DFT results

* InY$_{2}$Se (space group P6$_{3}$/mmc): r²SCAN shear modulus 34 GPa, Young's modulus 87 GPa
* Tl$_{2}$Te$_{3}$ (dithallium tritelluride) (space group Cc): r2SCAN+rVV10 shear modulus 8 GPa, Young's modulus 21 GPa